Calculated properties

r²SCAN+SOC run on NbCd2Ag in P4/mmm finished: electronic DOS in a window of about ±0.2 eV centered on the Fermi energy = 0.532 states/eV per atom, mean magnitude of the group velocity on the Fermi surface = 5.559 10⁵ m/s
r²SCAN run on CdSn₂S₂Se in P3m1 finished: calculated direct gap E_g,dir = 0.292 eV
PBEsol run on CaSbO2Cl in P21/m, +2% biaxial strain in the (001) plane, other dimensions held (remark: without LO-TO splitting) finished: highest phonon wavenumber at q = 0 (without LO–TO splitting) = 622 1/cm
HSE06 run on CrRbF₆ in R-3, under biaxial strain of -1.2% in the (0001) plane finished: largest atomic spin magnetic moment = 0.899 μB, strain energy per atom = 0.518 meV atom⁻¹, mean biaxial stress (tension positive) = -0.410 GPa
evGW@r²SCAN run on Y₂OSeF₂ in R-3m finished: calculated direct gap E_g,dir = 4.810 eV
HSE06 run on V₂CdCaO₇ in C2 finished: calculated electronic band gap = 4.43 eV
optB86b-vdW+SOC run on LiPd₇ in Fm-3m, constrained to the Pd₇Ni lattice finished: electronic DOS in a window of about ±0.2 eV centered on the Fermi energy = 1.485 states/eV per atom
r²SCAN run on Al₃Ga₅N₆As₂ in P3m1 finished: enthalpy of formation = -0.56 eV per atom
HSE06 run on Al₃ZnY₃Si₂ in P-62m finished: K_0 = 88 GPa
PBEsol run on MgCN₂ in R-3m, (0001) biaxial strain, ε_∥ = +2%, ε_⊥ = 0 finished: ε(0) = 9.0
PBEsol run on AlNb₂C in R-3m, under biaxial strain of +3% in the (0001) plane finished: min. optical phonon freq. at Γ (imag. as negative) = 172.1 1/cm
rVV10 run on SnZrS₂Te₂ in P3m1, ε = +1.5% along [11-20], all other strain components zero finished: average nearest-neighbour interatomic distance = 2.743 angstrom, minimum distance from Sn to its nearest neighbors = 2.678 angstrom, longest Sn–neighbour distance in the first coordination sphere = 2.980 angstrom
WC run on CuYOTe in P4/nmm finished: calculated electronic band gap = 1.30 eV
PBEsol run on cubic perovskite BaRuO3 in Pm-3m finished: near-E_F spin polarization = 3.90 %
PBEsol run on Mg₃CdRh₂ in Cmmm finished: calculated electronic band gap = 0.00 eV
AFQMC run on SrCsH₂F in P4/mmm finished: cohesive energy = 3.150 eV per atom
r²SCAN run on NiPtRu₄ in Cmmm, constrained to the Fe₄PtNi lattice finished: min. optical phonon freq. at Γ (imag. as negative) = 142.5 1/cm
PBEsol run on V₂WTaC₄ in P2/m finished: Θ_D (elastic) = 696.0 K
PET-OMat-S (machine-learned potential) run on RhAl3 in Cmcm finished: Θ_D (elastic) = 448.1 K
PBEsol run on Mg₄SSe₂Te in R3m finished: elastic modulus C13 = 31.14 GPa, elastic modulus C33 = 76.59 GPa, elastic modulus C44 = 11.53 GPa, polycrystalline Poisson's ratio ν (Hill average) = 0.358, polycrystalline longitudinal sound velocity = 4.496 km/s, transverse wave speed c_T in a polycrystalline solid = 2.115 km/s
HISS run on MoTi3C2Si2 in Pmm2 finished: electronic DOS in a window of about ±0.2 eV centered on the Fermi energy = 0.295 states/eV per atom
LDA run on B3 BeS, uniaxial strain ∥ [110]: +1% finished: calculated direct gap E_g,dir = 5.404 eV
PBEsol run on Zr₃BN in R-3 (remark: without LO-TO splitting) finished: highest phonon wavenumber at q = 0 (without LO–TO splitting) = 579 1/cm
HSE06+BSE run on MgS in F-43m finished: n(589 nm) with excitonic effects = 2.251; vs experimental value: MgS (B1, Fm-3m): refractive index 2.271 (at 589 nm)